## half-Heusler LiMgSb (F-43m)
r²SCAN+rVV10 results
E_form: -0.5 eV/atom

## Cs8Zn11GeS16 (P1)
r²SCAN results
E_form: -1.1 eV/atom

## CaMgSbBr (P63mc)
r²SCAN+rVV10 results
E_form: -1.3 eV/atom

## Ca4PoSe3 (R-3m)
r²SCAN results
E_form: -2.1 eV/atom

## HgBe7Te8 (Pm)
r²SCAN+rVV10 results
E_form: -0.4 eV/atom

## Pt14Te25 (Cm)
r²SCAN+D4 results
E_form: -0.4 eV/atom

## Hg4Te3Se (Pmn21)
r²SCAN+rVV10 results
E_form: -0.2 eV/atom

## BaZn7Pd8F48 (P-1)
r²SCAN0 results
E_form: -2.0 eV/atom

## Mo3Ge5 (P-4n2)
r²SCAN results
E_form: -0.1 eV/atom

## calcium molybdenum oxide (CaMoO4) (Ia-3d)
r²SCAN+U results
E_form: -2.5 eV/atom
observed: CaMoO4 (I41/a): formation enthalpy -1541.4 kJ/mol (single crystal, 298 K)

## NbRhSi (Pnma)
revTPSS results
E_form: -1.0 eV/atom

## ScZrCoAl3 (P-3m1)
r²SCAN results
E_form: -0.5 eV/atom

## Cs3Ga13As10 (R-3)
r²SCAN+rVV10 results
E_form: -0.4 eV/atom

## TbCrSi (P4/nmm)
GGA-PBEsol results
E_form: -0.4 eV/atom

## NaLi3TiTeSe3 (P212121)
r²SCAN+rVV10 results
E_form: -1.3 eV/atom

## Rb2ZnSe2 (Ibam)
r²SCAN+rVV10 results
E_form: -1.2 eV/atom

## Ce2Ta2C3 (R-3m)
r²SCAN results
E_form: -0.5 eV/atom

## KSi2 (P-3m1)
r²SCAN+rVV10 results
E_form: 0.0 eV/atom

## YZrRe3Os (P63mc)
r²SCAN results
E_form: -0.3 eV/atom

## NiZrN2 (R-3m)
r²SCAN results
E_form: -0.9 eV/atom

## V5WO12 (Cmmm)
r²SCAN results
E_form: -2.6 eV/atom

## Li2BiCu4O8 (P2/c)
r²SCAN results
E_form: -1.0 eV/atom

## Ag2MgHfO4 (P2/m)
r²SCAN results
E_form: -2.2 eV/atom

## MnGeTe2 (R-3m)
r²SCAN results
E_form: -0.2 eV/atom